Simulation summary

- K4ZnP2 [R-3m], (11-20) surface, 5.6 Å thick: r²SCAN surface formation energy 0.3 J/m2
- NbW [Cmmm], (010) surface, 6.8 Å thick: PBE surface formation energy 2.8 J/m2